First-principles data

r²SCAN gives a (1 0 0)-oriented Cd3Hg2S4Se surface [I-4m2] (4.2 Å thick film) a specific surface energy of 0.29 J m⁻².
HSE06 gives In_Mn in tetragonal spinel MnV2O4 [I4_1/amd] (1 of 4 replaced) (remark: not the ground state) a total spin moment per cell of 32 μB and a highest spin moment of any atom of 4.527 μB.